Calculated properties

At the r²SCAN level, a neutral Li vacancy (site 2 of 2) in Li2MgIrO4 [P2/m] (32-atom cell, from the pure elements) shows a formation enthalpy of 3.65 eV.
According to PBEsol+DMFT, a Pt-on-Fe substitution in FeGa$_{3}$ [P4$_{2}$/mnm, tetragonal] (1 in 8) has a largest long-lived d-shell local moment in the paramagnetic state of 0.412 Bohr magnetons and a maximum equal-time d-shell moment of 1.665 Bohr magnetons.
At the HISS level, As$_{2}$Cd [Pna2$_{1}$, orthorhombic] shows a calculated band-gap energy of 1.88 eV. Experiment gives As2Cd (I4122) a band gap of 1.0 eV (298 K).
According to optB88-vdW, neutral antisite C on the Al sublattice (site 1 of 2) in Al$_{3}$C$_{3}$Hf$_{4}$Nb$_{2}$ [C2/c, monoclinic] (24-atom cell, from the pure elements) (remark: doubtful: it includes the strain energy of another functional's geometry) has a formation enthalpy of 2.87 eV.